When Pd$_2$GeP$_2$Se (space group P$\bar{1}$) is calculated with r²SCAN+rVV10, the G is 47 GPa and the elastic modulus is 121 GPa.